Computed values

Calculations on Sn_Si-O_i in low quartz (SiO2) (q = 0, point group C1) with HSE06 at r2SCAN's lattice yield a bond length O-O (at the defect) of 1.470 Å.
Calculations on an nitrogen vacancy in an O-rich TiN(111)/a-HfO2/TiN(111) stack (5.2 additional O per nm²) (in the electrode, 1.1 Å from interface 1, coordinated by 6 Ti, 8.6×10¹³ cm⁻²) with r2SCAN (remark: one site in one model) yield a shortest distance across the vacancy, Ti-Ti of 2.85 Å.
Calculations on an O atom (bonded to 2 In, 1 Ga and 1 Zn; 3.42 Å from the defect) at an O vacancy (charge 0; the missing O was bonded to 2 Ga and 1 Zn; nearest metals Ga at 2.3 Å, Zn at 2.7 Å, Ga at 3.1 Å, Ga at 3.2 Å and Zn at 3.5 Å) in amorphous InGaZnO4 with HSE06 on r2SCAN geometries (remark: such values missed their lab check; a learned potential made the glass; includes a lasting rearrangement of the glass) yield a quadrupole coupling C_Q of ¹⁷O of -3.49 MHz.
With optB88-vdW//rev-vdW-DF2, we obtain for the reaction Ru(chd)(CO)3* + O* → Ru(chd)(CO)2* + CO2* on Ru(10-11) (chd: 1,3-cyclohexadiene) (remark: the same calculation in rev-vdW-DF2 missed its lab check; only an estimate, as no saddle converged) an activation barrier from the separately adsorbed reactants of 1.59 eV.
Calculations on the cleavage of the Hf-N bond by aqueous F⁻ in the Hf(OH)3-NH2 cluster model of an oxidized Hf nitride surface (3 added explicit waters, c(etchant) = 1 mol/L, via initial addition of the new group to the metal) with PBE0-D3(BJ)/SMD//B3LYP-D4 (remark: this method missed its lab check; includes the metal's uptake of water; the metal may hold too few waters) yield a Gibbs energy of the reactant complex relative to the separated reactants (25 °C) of -90.2 kJ/mol, a Gibbs energy of the first transition state relative to the separated reactants (Hf-F forms, 25 °C) of -57.4 kJ/mol, a Gibbs energy of the intermediate relative to the separated reactants (with the bond whole and a new group other than water on the metal, 25 °C) of -124.7 kJ/mol, a Gibbs energy of the second transition state relative to the separated reactants (Hf-N breaks, 25 °C) of -82.7 kJ/mol and a Gibbs energy of the product complex relative to the separated reactants (25 °C) of -108.8 kJ/mol.
With r2SCAN+rVV10, we obtain for one CO molecule in amorphous SiBCN with 8 at.% H (Si28B24N54C8H10 model) (lowest-energy interstitial site of one cell, centre 3.12 Å from the nearest pristine host atom, shortest contact with the host C···H 2.69 Å, static configuration) (remark: the glass is a bond-switching model; for the intact gas, which may also react with the glass) a harmonic wavenumber of the guest with the glass held still (highest mode) of 2200 cm-1, a harmonic wavenumber of the guest with the glass held still (2nd highest mode) of 190 cm-1, a harmonic wavenumber of the guest with the glass held still (3rd highest mode) of 160 cm-1, a harmonic wavenumber of the guest with the glass held still (4th highest mode) of 130 cm-1, a harmonic wavenumber of the guest with the glass held still (5th highest mode) of 90 cm-1 and a harmonic wavenumber of the guest with the glass held still (6th highest mode) of 70 cm-1.
With r2SCAN+rVV10, we obtain for a top Al atom (originally bonded to 3 F and 3 O) carrying 2 Me2amd (the surface has 2 F fewer; Me2amd = N,N'-dimethylacetamidinate) on fluorinated α-Al2O3(0001), with 10.2 F per nm² (in a rebuilt form of the surface, 1.37 nm² cell) (remark: the starting site has a lower form; the surface has many rebuilt forms, and lower ones may exist) a Bader charge of the Al atom of 2.58 e, a total Bader charge of the ligands of -1.56 e, an outward displacement of the Al atom of 0.03 Å, a length of the Al atom's shortest bond to the surface of 1.78 Å and a number of the Al atom's remaining bonds to the surface of 4.
With RPBE//rev-vdW-DF2, we obtain for the reaction Cu(cyclo[CCHCHCHCH])* → Cu* + cyclo[CCHCHCHCH]* on Al-terminated θ-CuAl2(001) (remark: the saddle has no imaginary mode on a rigid slab; the surface itself rearranges) an activation barrier from the adsorbed reactant of 0.15 eV.
With HSE06 on r2SCAN+rVV10 geometries, we obtain for a slab model of the monoclinic HfO2 (-101) surface (P21/c, free-standing, 8 cation layers) (35 Å² surface cell, 1 O swapped for NH on each of the top and bottom faces) (remark: this method missed its lab check; sensitive to the arrangement of H; the k-mesh can miss a band edge) an ionisation energy (from the bulk band edge, mean of both faces) of 7.09 eV.
With RPBE//r2SCAN+rVV10, we obtain for the reaction Zr(OCH3)* + F* + CH3OH(g) → Zr(OCH3)2* + HF(g) at a top Zr atom (originally bonded to already come out onto the surface, 6.4 Å from its site, and has 6 F) on fluorinated m-ZrO2(-111) with 18.0 F/nm² (reconstructed surface, 1.33 nm² cell) (remark: not checked against measurements; includes a rearrangement of the surface; the surface has many rebuilt forms, and lower ones may exist; the surface is metastable, as it has a lower form) a reaction energy of the ligand's uptake of 0.56 eV.
Calculations on the Langmuir–Hinshelwood step MoF6* + AlH2* → MoF5* + AlH2F* on Mo(110) with harmonic transition-state theory on rev-vdW-DF2 (remark: this method missed its lab check on barriers; a lower path, on which other bonds change too, may exist; only an estimate, as no saddle converged) yield a log10 of the backward rate constant in s⁻¹ (300 °C, per site at unit coverages) of -12.2.
With rev-vdW-DF2, we obtain for the reaction SiH3OC(CH3)(CHC(CH3)(O))* → SiH2OC(CH3)(CHC(CH3)(O))* + H* on Co(0001) (remark: this method missed its lab check; the path may rise further; it probably has a faster way to split; only an estimate, as no saddle converged; further bonds break past the saddle) an energy of the transition state relative to the gas-phase reactant of -0.64 eV.